Calculated properties

crystal & method & remark & 0 K dissociation energy [eV] \\
\hline
gas-phase dissociation IrCp(C2H4)⁻ → IrCp⁻ + C2H4 & ωB97M-V//ωB97X-D3(BJ) & not checked against measurements & 2.68 \\
Ru(CO)(N$_2$) + CO⁺ product channel in the gas-phase dissociation of Ru(CO)$_2$(N$_2$)⁺ & ωB97M-V//ωB97X-D3(BJ) & not checked against measurements; unsure, as CCSD(T) disagrees & 8.74 \\
the gas-phase dissociation TaO(OH)2⁻ → TaO(OH) + OH⁻ & ωB97M-V//ωB97X-D3(BJ) & not checked against measurements; spin-contaminated & 4.96 \\
gas-phase fragmentation of precursor ion Fe(CO)$_3$(PH$_3$)⁺ to product ion Fe(CO)$_2$(PH$_3$)⁺ and neutral CO & ωB97M-V//ωB97X-D3(BJ) & not checked against measurements; far from the other functionals; a ground state's spin is unsure & 0.78 \\